Simulation summary

Formula & Space group & System & Functional & E$_{surf}$ [J/m²] \\
\hline
AgHg2InSe4 & Cm & (11-1) surface & r²SCAN & 0.21 \\
AgAlTeS & Cc, no. 9 & (010) surface plane & r²SCAN & 0.35 \\
Ba2MgGe2O7 & P-421m & (001) surface & r²SCAN & 0.91 \\
Cr3C2 & Pnma & (112) surface, no spin & GGA-PBEsol & 3.15 \\
Ga16Ge8TeS7 & I-4 & (100) surface & r²SCAN & 0.64 \\
Ca7Zn24SnO32 & P1 & (1-10) surface & r²SCAN & 0.66 \\
CdZn$_{31}$O$_{16}$Se$_{16}$ & C2, no. 5 & (30$\bar{1}$) surface plane & r²SCAN & 0.61 \\
Ti$_6$Si$_2$B & P$\bar{6}$2m, no. 189 & (20$\bar{2}$1) surface plane & r²SCAN & 2.43 \\
Sc2Ti2N3 & C2/m & (11-2) surface & r²SCAN & 1.46 \\
Ca5Ge3O11 & P-1 & (01-1) surface & r²SCAN & 0.80 \\
In3AsP2 & Cc & (33-1) surface & r2SCAN+rVV10 & 0.79 \\
Rb$_3$Bi$_2$I$_6$Br$_3$ & P2$_1$/c, no. 14 & (101) surface plane & r2SCAN+rVV10 & 0.19 \\